Computed values

Within r2SCAN+rVV10, tetragonal Sr4InS5 (I4, tetragonal) is found to have an interband part of Im ε(ω) at a photon energy of 3 eV of 2.0 and an interband part of Im ε(ω) at a photon energy of 5 eV of 5.4.